First-principles data

## Mg4ZnSe5 [R3m], at 300 K
r²SCAN+rVV10 results
lattice thermal conductivity (a): 15 W/(m K)
lattice thermal conductivity (b): 15 W/(m K)
lattice thermal conductivity (c): 11 W/(m K)

## Cu2HgSnTe2Se2 [C2]
r²SCAN + spin-orbit coupling results
remark: The undoped crystal's own electrons and holes change the coefficient by 10 μV/K or more up to 10¹⁹ per cm³ at 300 K, up to 10²⁰ at 600 K and up to 10²⁰ at 900 K, and the second set's often at heavier doping and lower temperature too. Those values, of which some even have their sign reversed, hang on the overlap, and on giving electrons and holes the same relaxation time. r2SCAN can close a real gap. HSE06 gives these bands a gap of 0.27 eV
undoped carriers of each sign (300 K): 9.1e+18 per cm³
undoped carriers of each sign (600 K): 2.5e+19 per cm³
undoped carriers of each sign (900 K): 5.2e+19 per cm³